## Pd₂Sc₃Zn, (110) film, t ≈ 9 Å, outermost Pd atoms replaced with Au
HSE06 results
E_vac − EF: 3.75 eV

## In₅Sr (101̄0) (P6/mmm, #191), thickness t = 9.0 Å
PBEsol results
E_vac − EF: 3.88 eV

## O₄WY (010) (C2/c, #15), thickness t = 5.5 Å
HSE06 results
remark: doubtful: the cell's symmetry or starting geometry may have kept it from a lower structure
E_vac − EF: 3.52 eV

## Al₂H₂Sr, (11-20) film, roughly 14 angstroms thick
HSE06 results
E_vac − EF: 3.81 eV